First-principles data

LDA predicts that tetragonal FeRhPd₂ in P4/mmm, No. 123 (spins parallel) has a density of states within about 0.4 eV of the Fermi level of 1.085 states/eV per atom, a spin polarisation near the Fermi level of -16.02 % and a largest spin moment on one atom of 3.155 μB.
r²SCAN gives Y₂Mo₂O₇ pyrochlore (+1.6% uniaxial strain along [001]) a density of states within about 0.4 eV of the Fermi level of 0.222 states/eV per atom, a spin polarisation near the Fermi level of 99.97 %, a largest spin moment on one atom of 1.765 μB, an energy relative to the unstrained cell of 2.338 meV/atom and a uniaxial stress, positive in tension of 4.019 GPa.
AM05 predicts that orthorhombic NbWB₂ in Amm2, No. 38 has a density of states within about 0.2 eV of the Fermi level of 0.366 states/eV per atom and a mean Fermi velocity of 5.979 10⁵ m/s.
optPBE-vdW gives rhombohedral SrPbCl₆ in R3̄, No. 148 a calculated band gap of 1.21 eV.
MS0 predicts that CuMo8 in I4/mmm (+0.5% uniaxial strain along [110]) has a density of states within about 0.2 eV of the Fermi level of 0.732 states/eV per atom, an energy relative to the unstrained cell of 0.234 meV/atom and a uniaxial stress, positive in tension of 1.143 GPa.
HSE predicts that cubic SrCaZrVO₆ in F4̄3m, No. 216 has a calculated band gap of 0.00 eV.
MEAM (force field) predicts that hexagonal MnFe₃ in P6₃/mmc, No. 194 has an elastic constant C44 of 39.58 GPa, a Poisson's ratio (Hill average) of 0.373, a longitudinal speed of sound in a polycrystal of 5.314 km/s, a transverse speed of sound in a polycrystal of 2.395 km/s and an elastic Debye temperature of 352.3 K.
GGA-PBEsol gives monoclinic Sr₂NbN₃ in C2/c, No. 15 (+2% biaxial strain in the (001) plane) a hole mass (harmonic mean over directions) of 1.962 m_e, an energy relative to the unstrained cell of 5.778 meV/atom and a mean in-plane stress, positive in tension of 2.696 GPa.